Calculated properties

compound & space group & functional & result \\
\hline
NbNiP$_{2}$ & P6$_{3}$/mmc & r²SCAN & mean Bader charge (Nb) 1.25 e; mean Bader charge (Ni) 0.20 e; mean Bader charge (P) -0.72 e \\
Mn3Fe2O8 & C2/m & r2SCAN+U & mean Bader charge (Mn) 1.99 e; mean Bader charge (Fe) 1.56 e; mean Bader charge (O) -1.14 e \\